Simulation summary

Calculations on a W_Ta⁰ center (site 2 of 3) in Ta₂NbW₃ (Cmmm, orthorhombic) (calculated in a cell of 36 atoms) with DFT (r2SCAN) yield an average nearest-neighbor outward relaxation at the defect site of -0.025 Å and a largest displacement magnitude among host-lattice atoms of 0.025 Å.
Calculations on a V_Hg⁰ center (site 1 of 3) in CdHg₃Zn₄S₈ (P3m1, trigonal) (calculated in a cell of 48 atoms) with DFT (r2SCAN) yield an average nearest-neighbor outward relaxation at the defect site of -0.264 Å and a largest displacement magnitude among host-lattice atoms of 0.271 Å.
Calculations on an As_Au⁰ center in CaAuAs (P6₃mc, hexagonal) (calculated in a cell of 24 atoms) with DFT (PBEsol) yield an average nearest-neighbor outward relaxation at the defect site of 0.116 Å and a largest displacement magnitude among host-lattice atoms of 0.177 Å.
With DFT (r2SCAN), we obtain for a V_O⁰ center in Sc₃ZrO (Pm3̄m, cubic) (calculated in a cell of 35 atoms) an average nearest-neighbor outward relaxation at the defect site of 0.171 Å and a largest displacement magnitude among host-lattice atoms of 0.187 Å.
With DFT (r2SCAN), we obtain for a V_In⁰ center (site 3 of 3) in In₆AlSb₇ (Imm2, orthorhombic) (calculated in a cell of 28 atoms) an average nearest-neighbor outward relaxation at the defect site of -0.472 Å and a largest displacement magnitude among host-lattice atoms of 0.844 Å.
With DFT (r2SCAN), we obtain for a V_Ba⁰ center (site 1 of 2) in Ba₃NiSb₂O₉ (P3̄m1, trigonal) (calculated in a cell of 30 atoms) an average nearest-neighbor outward relaxation at the defect site of 0.049 Å and a largest displacement magnitude among host-lattice atoms of 0.197 Å.
With r2SCAN+D3(BJ), we obtain for a V_Bi⁰ center (site 1 of 3) in Bi₃SbSeTe₅ (Cm, monoclinic) (calculated in a cell of 30 atoms) an average nearest-neighbor outward relaxation at the defect site of -0.004 Å and a largest displacement magnitude among host-lattice atoms of 0.566 Å.
Calculations on an Ag_Zr⁰ center (site 2 of 5) in Zr₁₂AgAl₃ (P4/mmm, tetragonal) (calculated in a cell of 32 atoms) with DFT (r2SCAN) yield an average nearest-neighbor outward relaxation at the defect site of -0.034 Å and a largest displacement magnitude among host-lattice atoms of 0.118 Å.
Calculations on a V_Nb⁰ center in Nb₆PtAl (Pm3̄, cubic) (calculated in a cell of 32 atoms) with DFT (r2SCAN) yield an average nearest-neighbor outward relaxation at the defect site of -0.020 Å and a largest displacement magnitude among host-lattice atoms of 0.177 Å.
With DFT (r2SCAN), we obtain for a neutral Ti-on-Nb antisite in Ti3Nb2Al2C3 (R-3m) (40-atom cell) an average nearest-neighbor outward relaxation at the defect site of -0.022 Å and a largest displacement magnitude among host-lattice atoms of 0.026 Å.
With DFT (r2SCAN), we obtain for an Ir_Rh⁰ center in La₂Ir₃RhSi₄ (P4̄m2, tetragonal) (calculated in a cell of 40 atoms) an average nearest-neighbor outward relaxation at the defect site of -0.001 Å and a largest displacement magnitude among host-lattice atoms of 0.004 Å.
With DFT (r2SCAN), we obtain for a neutral Nb-on-Zr antisite in ZrNbGa (P4/nmm) (24-atom cell) an average nearest-neighbor outward relaxation at the defect site of -0.039 Å and a largest displacement magnitude among host-lattice atoms of 0.044 Å.
With DFT (r2SCAN), we obtain for a neutral Nb-on-Zr antisite in ZrNbB2 (Amm2) (28-atom cell) an average nearest-neighbor outward relaxation at the defect site of -0.029 Å and a largest displacement magnitude among host-lattice atoms of 0.037 Å.
With r2SCAN+D3(BJ), we obtain for a v_Se⁰ center (next to 3 V) in PtV₂Se₆ (C2/m, monoclinic) (calculated in a cell of 27 atoms) an average nearest-neighbor outward relaxation at the defect site of 0.459 Å and a largest displacement magnitude among host-lattice atoms of 0.757 Å.
With DFT (r2SCAN), we obtain for a V_Cu⁰ center in Ag₃Cu₂ (R3̄m, rhombohedral) (calculated in a cell of 35 atoms) an average nearest-neighbor outward relaxation at the defect site of -0.004 Å and a largest displacement magnitude among host-lattice atoms of 0.140 Å.
With DFT (r2SCAN), we obtain for a V_Nb⁰ center (site 2 of 5) in Nb₁₄WMn (P4/mmm, tetragonal) (calculated in a cell of 32 atoms) an average nearest-neighbor outward relaxation at the defect site of -0.108 Å and a largest displacement magnitude among host-lattice atoms of 0.113 Å.